Calculated properties

With r2SCAN, we obtain for Li2Na2SeTe (R3m) a mean atomic volume of 25.2 A^3/atom.

With LDA, we obtain for ordered ZnS0.5Te0.5 (P3m1) a mean atomic volume of 23.2 A^3/atom.

With MS2, we obtain for hafnium(IV) carbide (P63/mmc) a mean atomic volume of 13.0 A^3/atom.

With PBE, we obtain for Ba3HfO9Ti2 (Pmm2) a mean atomic volume of 13.8 A^3/atom.

With PBE, we obtain for Ti3MoRuCo (P4mm) (-0.5% biaxial strain in the (001) plane) a mean atomic volume of 14.5 A^3/atom.

Calculations on Cu7In4Ni (P-3m1) (at 4 GPa) with PET-OMat-S (machine-learned potential) yield a mean atomic volume of 14.5 A^3/atom.

With PBE, we obtain for ordered NiGe0.25Si0.75 (P21) (at 10 GPa) a mean atomic volume of 11.3 A^3/atom.

With SevenNet-0 (machine-learned potential), we obtain for CGe3Pb2Si2 (Pm) a mean atomic volume of 24.2 A^3/atom.